PBEsol gives ordered Sn$_{0.5}$Ge$_{0.5}$Sb$_{2}$Se$_{4}$ (Cm, monoclinic) a minimum first-shell coordination distance d$_{min}$ of Sb of 2.620 Å and a longest Sb bond length in the first coordination shell of 3.211 Å.

PBEsol predicts that AuSn$_{2}$Sb$_{2}$ (C2/c, monoclinic) has a minimum first-shell coordination distance d$_{min}$ of Sb of 2.847 Å and a longest Sb bond length in the first coordination shell of 2.847 Å.

PBEsol gives Ga$_{2}$Al$_{4}$As$_{3}$Sb$_{3}$ (Cm, monoclinic) a minimum first-shell coordination distance d$_{min}$ of Sb of 2.605 Å and a longest Sb bond length in the first coordination shell of 2.670 Å.

PBE gives ordered In$_{0.25}$Ga$_{0.75}$Sb (Pm, monoclinic) a minimum first-shell coordination distance d$_{min}$ of Sb of 2.661 Å and a longest Sb bond length in the first coordination shell of 2.853 Å.